According to a mean-field microkinetic model on rev-vdW-DF2 (worse than guessing on published processes), thermal Ir ALD (Ir(C2H4)2(acac) + H2) on Ir(211) (doses: 10 Pa for 2 s then 100 Pa for 10 s, with 5 s purges, acac: acetylacetonate) (remark: this model missed its lab check; every site acts as a step edge in the model; the model has no sink for the precursor's carbon, so any that stays limits growth; no growth of Ir, with solid C favoured; that may be false, as this functional puts deposition too far uphill) has a net growth per cycle (GPC) of Ir at 100 °C of 0.035 atoms/nm².